First-principles data

Q: What does r2SCAN give for GaCa3Na3P4 [P6_3mc] (remark: signs depend on the cell's orientation)?
A: The ionic part of the EO coefficient r13 is 1.17 pm/V, the ionic part of the EO coefficient r33 is -0.48 pm/V and the ionic part of the EO coefficient r51 is 0.70 pm/V.

Q: What does r2SCAN and r2SCAN+rVV10 give for MoS2 (molybdenum(IV) sulfide) [P-6m2] (remark: signs depend on the cell's orientation)?
A: The ionic part of the EO coefficient r22 is -0.03 pm/V.